Calculated properties

Formula & System & Functional & Remark & Quadrupole coupling C_Q of ¹⁷O [MHz] \\
\hline
amorphous oxide with a metal composition of In:Ga:Zn = 3:1:1 & O atom (bonded to 3 In; 3.94 Å from the defect) at interstitial H (charge +1; as a hydroxyl; nearest metals In at 2.4 Å, Zn at 2.5 Å, Zn at 2.6 Å, In at 2.6 Å and In at 2.6 Å) & LAK on r2SCAN geometries & such values missed their lab check; a learned potential made the glass & 4.45 \\